DFT results

[r2SCAN meta-GGA] FeCoB in Fmmm: second-order elastic constant C11 = 416 GPa, second-order elastic constant C12 = 177 GPa, second-order elastic constant C13 = 171 GPa, second-order elastic constant C22 = 491 GPa, second-order elastic constant C23 = 147 GPa, second-order elastic constant C33 = 478 GPa
[r2SCAN meta-GGA] Au₂TaAl in No. 99: bare Drude plasma energy = 5.25 eV, unscreened plasma energy (minimum over polarisation directions) = 4.19 eV, energy of the lowest-lying plasmon = 15.08 eV, solar absorptance of an opaque sample = 41 %, visible light transmittance of a 10 nm film = 20 %, width of the hyperbolic region = 0.00 eV
[r2SCAN meta-GGA] Ba2Ag4Sn3Sb in P-4m2: ΔEf = -0.43 eV per atom
[r2SCAN meta-GGA] TiTa₄Nb₅ in No. 123: magnetization M = 0.00 μ_B/atom
[r2SCAN meta-GGA] Fe6Zn2CN in C2/m: Fermi-level density of states = 0.51 per eV per atom
[r2SCAN meta-GGA] LuIn(BO₃)₂ in No. 148: volume = 10.9 Å³/atom
[HSE06 hybrid DFT] LiCuIn₂S₄ in No. 82: calculated smallest direct gap = 2.00 eV, calculated band gap with SOC = 1.97 eV
[r2SCAN meta-GGA] Sc8Cu2Zn in C2/m: plasma frequency ωp = 1.96 eV, r.m.s. Fermi speed = 1.88 ×10⁵ m/s, ρ·λ = 26.8 ×10⁻¹⁶ Ω m², smallest principal plasma frequency = 1.55 eV, maximum plasma frequency = 2.36 eV, ρλ along the most favorable axis = 21.6 ×10⁻¹⁶ Ω m²